Simulation summary

PBEsol predicts that InPd2Pt (P4/mmm, #123) has a density of electronic states g(E) within roughly 0.2 eV on either side of the Fermi level of 0.816 states/eV per atom, an average Fermi velocity of 3.626 10⁵ m/s, a G_H of 58.11 GPa, a polycrystalline Young's modulus (Hill) of 158.3 GPa, an elastic modulus C11 of 237.9 GPa and an elastic modulus C12 of 164.0 GPa.
HSE06 gives GaIr2Zr (I4/mmm, #139) a density of electronic states g(E) within roughly 0.2 eV on either side of the Fermi level of 0.189 states/eV per atom and an average Fermi velocity of 10.09 10⁵ m/s.
r2SCAN gives Ta2Ti2CN (P-3m1) a density of electronic states g(E) within roughly 0.2 eV on either side of the Fermi level of 0.599 states/eV per atom, a direction-averaged ω_p of 3.514 eV, a ħω_p,ab of 3.480 eV, a Drude plasma frequency for light polarized along c of 3.581 eV, a ⟨ρλ⟩ (orientational average) of 14.84 10⁻¹⁶ Ω m² and a basal-plane ρλ of 15.08 10⁻¹⁶ Ω m².
LDA predicts that RuNb5 (Cmmm, #65) has a density of electronic states g(E) within roughly 0.2 eV on either side of the Fermi level of 0.768 states/eV per atom.
LAK gives Mn2P (P4/nmm) (on the lattice of Mn2As) a density of electronic states g(E) within roughly 0.2 eV on either side of the Fermi level of 0.629 states/eV per atom, a spin polarization near the Fermi level of -27.05 % and a maximum atom-resolved spin moment of 4.101 Bohr magnetons. Experimentally, unstrained Mn2P (hexagonal, P-62m) has an ordered moment of 0.02 μB (for Mn, 4.2 K, Mn I site).
optB88-vdW predicts that Rh2LaP2 (I4/mmm, #139) has a density of electronic states g(E) within roughly 0.2 eV on either side of the Fermi level of 0.752 states/eV per atom.
PBEsol gives NbRu2Ge (Fm-3m) a density of electronic states g(E) within roughly 0.2 eV on either side of the Fermi level of 1.429 states/eV per atom, an average Fermi velocity of 1.917 10⁵ m/s, a direction-averaged ω_p of 3.715 eV and a ⟨ρλ⟩ (orientational average) of 9.737 10⁻¹⁶ Ω m².
LDA gives D022 Ni3Nb (uniaxial [110] strain of +1%) a density of electronic states g(E) within roughly 0.2 eV on either side of the Fermi level of 0.412 states/eV per atom, an average Fermi velocity of 4.111 10⁵ m/s, a strain energy E_s of 1.071 meV per atom and a stress along the uniaxial loading direction (positive for tension) of 2.789 GPa.
revTPSS gives KRbAuBr3Cl (Pm) a density of electronic states g(E) within roughly 0.2 eV on either side of the Fermi level of 0.432 states/eV per atom.
HSE06 gives NiMnCo2B2 (Fmm2, #42) (sheared by +0.75% between the [001] and [100] axes) a density of electronic states g(E) within roughly 0.2 eV on either side of the Fermi level of 0.141 states/eV per atom, a spin polarization near the Fermi level of 63.71 %, a maximum atom-resolved spin moment of 3.631 Bohr magnetons, a strain energy E_s of 0.218 meV per atom and a σ_shear of 1.021 GPa.
vdW-DF2 gives CdZnO2 (P4/mmm, #123) (uniaxially strained by +3.6% along [001], zero transverse strain) a density of electronic states g(E) within roughly 0.2 eV on either side of the Fermi level of 0.121 states/eV per atom, a strain energy E_s of 7.283 meV per atom and a stress along the uniaxial loading direction (positive for tension) of 4.853 GPa.
TASK predicts that Ta2WS5Te (P3m1, #156) has a density of electronic states g(E) within roughly 0.2 eV on either side of the Fermi level of 0.656 states/eV per atom.
r2SCAN gives Ga2Cu2S5 (P-3m1, #164) a density of electronic states g(E) within roughly 0.2 eV on either side of the Fermi level of 0.464 states/eV per atom.
r2SCAN gives In4NAs3 (P3m1, #156) (4.5 GPa) a density of electronic states g(E) within roughly 0.2 eV on either side of the Fermi level of 0.069 states/eV per atom.
PBEsol gives Y2ZrP3 (I4/mmm) (+1% biaxial strain in the (001) plane, other dimensions held) a density of electronic states g(E) within roughly 0.2 eV on either side of the Fermi level of 0.264 states/eV per atom, a strain energy E_s of 3.588 meV per atom and an average of the two in-plane principal stresses (tension taken as positive) of 2.775 GPa.
r²SCAN+rVV10 predicts that Ru2Ni (I4/mmm) (on the lattice of Ru2Pt) has a density of electronic states g(E) within roughly 0.2 eV on either side of the Fermi level of 1.245 states/eV per atom, an average Fermi velocity of 3.767 10⁵ m/s, a direction-averaged ω_p of 6.602 eV, a ħω_p,ab of 7.131 eV, a Drude plasma frequency for light polarized along c of 5.391 eV and a ⟨ρλ⟩ (orientational average) of 5.507 10⁻¹⁶ Ω m².